First-principles data

- amorphous HfO2 surface with an OH density of 6.7 nm⁻², reaction O-H* + Hf(NO3)4 → O-Hf(NO3)3* + HNO3 at a full inhibitor layer of aniline (bound by aniline + OH* → C6H6N* + H2O; 4.2 per nm²), less one molecule per cell,, 1.19 nm² supercell: optB88-vdW//r2SCAN+rVV10 (remark: not checked against measurements; one patch of a glass that a learned potential made) overall energy change of reaction from isolated reactants to isolated products -0.98 eV
- clean (100)-oriented TiN surface, reaction Cu(dmap)2 → Cu(dmap)* + dmap* (Cu(dmap)2 = bis(1-dimethylamino-2-propoxo)copper), 1.78 nm² supercell: RPBE//r2SCAN+rVV10 (remark: not checked against measurements; a structure isn't fully relaxed) ΔEr for forming the adsorbed products from the non-interacting reactants -1.29 eV
- α-cristobalite SiO2(101) with a surface OCH3 density of 4.9 nm⁻², reaction Mo(CO)6 → Mo(CO)5* + CO, 1.63 nm² supercell: ωB97M-V//r2SCAN+rVV10 (remark: not checked against measurements) ΔEr for forming the adsorbed products from the non-interacting reactants 0.40 eV, overall energy change of reaction from isolated reactants to isolated products 0.49 eV, desorption energy of the gaseous by-product 0.08 eV
- clean Ru(0001) surface, reaction [C2H3O2]* + HfCp2Me2 → Me* + [C2H3O2]Hf(C5H5)2Me* (HfCp2Me2 = bis(cyclopentadienyl)dimethylhafnium) at a full inhibitor layer of acetic acid (bound by AcOH → C2H3O2* + ½ H2; 7.6 per nm²), less one molecule per cell,, 1.57 nm² supercell: r2SCAN+rVV10 (remark: not checked against measurements; a product has no bond to the surface, and might desorb) ΔEr for forming the adsorbed products from the non-interacting reactants -1.12 eV
- bare W(110), reaction Hf(NMe2)4 → C8H23HfN4* + H* (by C-H scission; Hf(NMe2)4 = tetrakis(dimethylamido)hafnium) at a full inhibitor layer of imidazole (bound by imidazole → C3H3N2* + ½ H2; 6.1 per nm²), less one molecule per cell,, 1.48 nm² cell: optB88-vdW//r2SCAN+rVV10 (remark: not checked against measurements; a product has no bond to the surface, and might desorb; the inhibitors move aside, over an unknown barrier) ΔEr for forming the adsorbed products from the non-interacting reactants -0.29 eV
- clean Cu(111) surface, reaction [C6H6N]* + Ru(dmpd)2 → dmpd* + [C6H6N]Ru(dmpd) (Ru(dmpd)2 = bis(2,4-dimethylpentadienyl)ruthenium) at a full inhibitor layer of aniline (bound by aniline → C6H6N* + ½ H2; 5.4 per nm²), less one molecule per cell,, 1.48 nm² supercell: r2SCAN+rVV10 (remark: not checked against measurements; a surface atom is drawn up, over an unknown barrier) overall energy change of reaction from isolated reactants to isolated products 3.79 eV